First-principles data

alpha-GaN, lithium incorporated on the gallium sublattice neighboring an interstitial lithium atom (Li<sub>Ga</sub>–Li<sub>i</sub>), charge -1, Cs symmetry, local vibrational mode: the 9th highest of 9 found about its light atoms, in a phonon gap
functional: DFT (r2SCAN)
remark: further local modes may be missing
fraction of the mode's kinetic energy on the defect Li atom that is farther from its nearest N: 0.24
squared amplitude of the normalized mass-weighted eigenvector on a nearby Ga atom (larger value of 2 such atoms): 0.07
mode kinetic energy fraction on the smaller contributor of 2 nearby Ga atoms: 0.07
proportion of the vibrational mode's kinetic energy carried by the defect Li with the smaller separation from its closest N: 0.06
kinetic energy fraction of the mode localized on a Ga neighbor at 2.32 Å from the defect Li: 0.05
kinetic energy fraction of the mode localized on a Ga neighbor at 2.54 Å from the defect Li: 0.05

α-quartz SiO<sub>2</sub> in P3<sub>2</sub>21, carbon incorporated on the silicon sublattice neighboring nitrogen incorporated on the oxygen sublattice (C<sub>Si</sub>–N<sub>O</sub>), charge -1, C1 symmetry, local vibrational mode: the 3rd highest of 4, in a phonon gap
functional: DFT (r2SCAN)
remark: the structure may be metastable in r2SCAN
modal KE fraction (O neighbour, 1.49 Å from defect C): 0.41
mode KE fraction on one nearby Si: 0.25
fraction of the mode's kinetic energy localized on the defect's C atom: 0.10
modal KE fraction (O neighbour, 1.46 Å from defect C): 0.05
fraction of the mode's kinetic energy localized on the defect's N atom: 0.05
modal KE fraction (O neighbour, 1.45 Å from defect C): 0.03

sapphire (Al<sub>2</sub>O<sub>3</sub>), carbon incorporated on the aluminum sublattice (C<sub>Al</sub>), charge +3, C1 but nearly C3 symmetry, local vibrational mode: the highest of 3
functional: DFT (r2SCAN)
fraction of the mode's kinetic energy localized on the defect's C atom: 0.75
mode kinetic energy fraction on O at 1.30 Å from the defect C atom (higher value of 2 such neighbors): 0.12
kinetic energy distribution (KED) fraction for the more weakly contributing of 2 O atoms located 1.30 Å from the defect C: 0.10
tilt of the defect C atom's oscillation direction away from the c-axis: 90 degrees

c-Si, substitutional germanium neighboring substitutional nitrogen (Ge<sub>Si</sub>–N<sub>Si</sub>), charge 0, C3v symmetry, local vibrational mode: the only one, 2-fold degenerate
functional: DFT (r2SCAN)
fraction of the mode's kinetic energy localized on the defect's N atom: 0.78
kinetic energy fraction of the mode localised on the largest contributor of the 3 Si neighbours at 1.85 Å from the defect N: 0.07
mode KE fraction on one Si at 1.85 Å from defect N (2nd highest of 3 values): 0.07
mode KE fraction on one Si at 1.85 Å from defect N (3rd highest of 3 values): 0.07

4H-SiC, carbon on the silicon site neighboring phosphorus incorporated on the silicon sublattice (C<sub>Si</sub>–P<sub>Si</sub>), 4H polytype, charge +1, C1 symmetry, local vibrational mode: the 7th highest of 7, in a phonon gap
functional: DFT (r2SCAN)
squared amplitude of the mode's normalized mass-weighted eigenvector on one C atom 1.72 Å from the defect's C: 0.40
fraction of the mode's kinetic energy localized on the defect's P atom: 0.08
kinetic energy fraction of the mode localized on a C neighbor at 1.84 Å from the defect P: 0.04
fraction of the mode's kinetic energy localized on the defect's C atom: 0.03

monoclinic HfO2 in P21/c, Si on Hf's site next to a vacancy of O, charge +2, at a 3-fold site of O and a 4-fold site of O, C1 symmetry, local vibrational mode: the highest of 2
functional: DFT (r2SCAN)
remark: may lie within the host's longitudinal optical band
mode kinetic energy fraction on O at 1.67 Å from the defect Si atom (higher value of 2 such neighbors): 0.43
kinetic energy distribution (KED) fraction for the more weakly contributing of 2 O atoms located 1.67 Å from the defect Si: 0.23
fraction of the mode's kinetic energy localized on the defect's Si atom: 0.18

2H-WSe<sub>2</sub>, nitrogen incorporated on the selenium sublattice neighboring niobium incorporated on the tungsten sublattice (N<sub>Se</sub>–Nb<sub>W</sub>), 2H polytype, at the measured lattice, charge 0, Cs symmetry, local vibrational mode: the highest of 3
functional: DFT (r2SCAN)
fraction of the mode's kinetic energy localized on the defect's N atom: 0.95
kinetic energy fraction of the mode localized on a W neighbor at 1.98 Å from the defect N: 0.02
tilt of the defect N atom's oscillation direction away from the c-axis: 42 degrees

β-Si3N4 in P63/m, C on Si's site next to Ge on Si's site, charge -2, C1 symmetry, local vibrational mode: the highest of 2 found about its light atoms, in a phonon gap
functional: DFT (r2SCAN)
remark: further local modes may be missing; may lie within the host's longitudinal optical band
fraction of the mode's kinetic energy localized on the defect's C atom: 0.32
modal KE fraction (N neighbour, 1.50 Å from defect C): 0.17
modal KE fraction (N neighbour, 1.51 Å from defect C): 0.09
modal KE fraction (nearby Si, maximum of 3 values): 0.08
fractional contribution of a nearby silicon atom to the kinetic energy of the mode (2nd highest of 3 such contributions): 0.07
normalised kinetic energy distribution (KED) weight of the Si atom contributing 3rd most to the mode out of 3 nearby: 0.06

monoclinic ZrO<sub>2</sub>, interstitial nitrogen atom (N<sub>i</sub>), charge +3, C1 symmetry, local vibrational mode: the 3rd highest of 3
functional: DFT (r2SCAN)
modal KE fraction (O neighbour, 1.26 Å from defect N): 0.45
modal KE fraction (O neighbour, 1.28 Å from defect N): 0.41
fraction of the mode's kinetic energy localized on the defect's N atom: 0.12

β-Ga2O3 in C2/m, C on O's site next to Ca on Ga's site, charge 0, at a 6-fold site of Ga and a 3-fold site of O, C1 symmetry, local vibrational mode: the only one, mainly a stretch of O-C
functional: DFT (r2SCAN)
fraction of the mode's kinetic energy localized on the defect's C atom: 0.64
modal KE fraction (O neighbour, 1.43 Å from defect C): 0.34

2H-AlN, interstitial hydrogen atom neighboring a native nitrogen interstitial (H<sub>i</sub>–N<sub>i</sub>), charge 0, C1 symmetry, local vibrational mode: the highest of 4, mainly a stretch of N-H
functional: DFT (r2SCAN)
fraction of the mode's kinetic energy localized on the defect's H atom: 0.94
fraction of the mode's kinetic energy localized on the defect's N atom: 0.06
tilt of the defect H atom's oscillation direction away from the c-axis: 85 degrees

diamond-cubic Ge, substitutional carbon neighboring an interstitial hydrogen atom (C<sub>Ge</sub>–H<sub>i</sub>), at the measured lattice, charge -1, C3v symmetry, local vibrational mode: the highest of 4, mainly a stretch of C-H
functional: DFT (r2SCAN)
fraction of the mode's kinetic energy localized on the defect's H atom: 0.93
fraction of the mode's kinetic energy localized on the defect's C atom: 0.07
angle of the mode eigenvector to a ⟨111⟩ axis at the defect's hydrogen atom: 0 degrees

bixbyite In<sub>2</sub>O<sub>3</sub>, nitrogen incorporated on the oxygen sublattice neighboring an interstitial hydrogen atom (N<sub>O</sub>–H<sub>i</sub>), charge 0, C1 symmetry, local vibrational mode: the 2nd highest of 4, a bend or wag of H across its bond to N
functional: DFT (r2SCAN)
fraction of the mode's kinetic energy localized on the defect's H atom: 0.98
angle of the mode eigenvector to a ⟨111⟩ axis at the defect's hydrogen atom: 25 degrees

zinc blende SiGe, phosphorus incorporated on the germanium sublattice neighboring an interstitial hydrogen atom (P<sub>Ge</sub>–H<sub>i</sub>), an ordered alloy, charge 0, C3v symmetry, local vibrational mode: the 2nd highest of 4, a bend or wag of H across its bond to Si, 2-fold degenerate
functional: DFT (r2SCAN)
fraction of the mode's kinetic energy localized on the defect's H atom: 0.99

HfSiO4 in I41/amd, B on Si's site, charge -1, D2d symmetry, local vibrational mode: the 2nd highest of 3, 2-fold degenerate, in a phonon gap
functional: DFT (r2SCAN)
fraction of the mode's kinetic energy localized on the defect's B atom: 0.69
highest single-atom kinetic energy fraction of the mode among 4 O neighbors at 1.51 Å from the defect B atom: 0.04
KE(O)/KE(mode) for O at 1.51 Å from defect B (2nd highest ratio of 4 such atoms): 0.04
fraction of the mode's kinetic energy on an O atom 1.51 Å from the defect's B (3rd largest fraction among 4 such atoms): 0.04
proportion of the mode's vibrational kinetic energy localized on one O neighbor 1.51 Å from the B of the defect (4th highest of 4 such neighbors): 0.04

2H-MoS<sub>2</sub> in P6<sub>3</sub>/mmc, nitrogen incorporated on the sulfur sublattice neighboring an interstitial hydrogen atom (N<sub>S</sub>–H<sub>i</sub>), 2H polytype, at the measured lattice, charge 0, C3v symmetry, local vibrational mode: the 4th highest of 5, 2-fold degenerate
functional: DFT (r2SCAN)
fraction of the mode's kinetic energy localized on the defect's N atom: 0.78
fraction of the mode's kinetic energy localized on the defect's H atom: 0.10
kinetic energy fraction of the mode localised on the largest contributor of the 3 Mo neighbours at 2.09 Å from the defect N: 0.04
mode KE fraction on one Mo at 2.09 Å from defect N (2nd highest of 3 values): 0.04
mode KE fraction on one Mo at 2.09 Å from defect N (3rd highest of 3 values): 0.04